PBE gives a sheet of ZrSnS4 a conduction band minimum below the vacuum level of 6.28 eV. HSE06@PBE predicts that a nanosheet of BiSb3Se4Te2 (in-plane ε_xx = ε_yy = +0.8%) has a conduction band minimum below the vacuum level of 4.68 eV. r2SCAN+D3(BJ) gives a nanosheet of BaO4Sn3 (lattice fixed to that of PbSn3O4) (remark: doubtful) a conduction band minimum below the vacuum level of 3.72 eV. HSE03 gives a nanosheet of OZn a conduction band minimum below the vacuum level of 3.12 eV. PBE predicts that a nanosheet of OSn has a conduction band minimum below the vacuum level of 2.36 eV. rev-vdW-DF2 gives a nanosheet of MoS2 (in-plane ε_xx = ε_yy = +0.5%) a conduction band minimum below the vacuum level of 4.33 eV. HSE03 predicts that a sheet of WTeSe has a conduction band minimum below the vacuum level of 3.27 eV. PBE gives a nanosheet of ordered Sn0.75Ge0.25Se (remark: doubtful) a conduction band minimum below the vacuum level of 3.44 eV. PBE gives a sheet of GeSSe (remark: doubtful) a conduction band minimum below the vacuum level of 6.16 eV. r2SCAN+D3(BJ) predicts that a nanosheet of SSe3SiSn (remark: doubtful) has a conduction band minimum below the vacuum level of 5.53 eV. PBEsol predicts that a sheet of Mo2SeTe3 (+0.5% uniaxial strain along a shortest lattice vector) (remark: doubtful) has a conduction band minimum below the vacuum level of 4.01 eV. HSE03 predicts that a sheet of MoTe2 has a conduction band minimum below the vacuum level of 3.75 eV. HSE06@PBE predicts that a sheet of GeBiSbTe4 (remark: doubtful) has a conduction band minimum below the vacuum level of 3.98 eV. HSE06 predicts that a nanosheet of PbSe (in-plane ε_xx = ε_yy = -1%) has a conduction band minimum below the vacuum level of 2.89 eV. WC gives a nanosheet of Bi2PbTe4 a conduction band minimum below the vacuum level of 4.43 eV. PBEsol gives a nanosheet of MoS3 (in-plane ε_xx = ε_yy = +1%) a conduction band minimum below the vacuum level of 5.56 eV. revTPSS gives a sheet of LiSbSe2 (+2% biaxial strain in its plane) a conduction band minimum below the vacuum level of 4.74 eV. PBE gives a nanosheet of ordered WS1.5Se0.5 (in-plane ε_xx = ε_yy = +1%) (remark: doubtful) a conduction band minimum below the vacuum level of 4.15 eV. PBEsol gives a nanosheet of HfPtSSe3 (in-plane ε_xx = ε_yy = +1%) (remark: doubtful) a conduction band minimum below the vacuum level of 4.83 eV. HSE06 predicts that a nanosheet of ordered Mg0.5Cd0.5Cl2 (ΔL/L_0 = +4% along the in-plane direction orthogonal to a shortest lattice vector, other dimensions clamped) has a conduction band minimum below the vacuum level of 3.14 eV. HSE06@PBE gives a sheet of WMoO6 (+2.4% uniaxial strain along a shortest lattice vector) (remark: doubtful) a conduction band minimum below the vacuum level of 6.58 eV. LDA predicts that a sheet of HfPtSe3Te (+1.6% biaxial strain in its plane) (remark: doubtful) has a conduction band minimum below the vacuum level of 4.72 eV. HSE06 predicts that a nanosheet of AlGaIn2Se6 (in-plane ε_xx = ε_yy = +1.5%) has a conduction band minimum below the vacuum level of 4.06 eV. LDA predicts that a nanosheet of PtS2Se2Zr (remark: doubtful) has a conduction band minimum below the vacuum level of 4.95 eV. r²SCAN predicts that a nanosheet of Sb2Se3 has a conduction band minimum below the vacuum level of 4.21 eV. PBEsol+SOC gives a nanosheet of HfS2Se2Ti (uniaxial strain ε_xx = +2.4%, x ∥ shortest lattice vector) a conduction band minimum below the vacuum level of 5.44 eV. PBE0@PBE gives a nanosheet of BiInSe2Te (remark: doubtful) a conduction band minimum below the vacuum level of 4.30 eV. HSE06@PBE predicts that a nanosheet of Ga4SSeTe2 (uniaxial strain ε_xx = -1%, x ∥ shortest lattice vector) (remark: doubtful) has a conduction band minimum below the vacuum level of 3.62 eV. PBE gives a nanosheet of Br2ClI3Sb2 (remark: doubtful) a conduction band minimum below the vacuum level of 4.06 eV. PBE gives a sheet of Bi2Te3 (-0.5% biaxial strain in its plane) a conduction band minimum below the vacuum level of 4.43 eV. r²SCAN gives a nanosheet of AlSe (lattice fixed to that of GaSe) a conduction band minimum below the vacuum level of 3.75 eV. MS2 gives a nanosheet of MoS2Te2W (remark: doubtful) a conduction band minimum below the vacuum level of 5.01 eV.